DFT results

According to rMS-RPBEl, the (100) surface of AgInSe2 in Pna21 (7.3 Å film) (remark: doubtful: it includes the strain energy of another functional's geometry) has a surface formation energy of 0.16 J m⁻².
According to PBEsol, a (101) slab of RbIF in I4/mmm, #139 (8.1-Å-thick slab) has a surface formation energy of 0.15 J m⁻².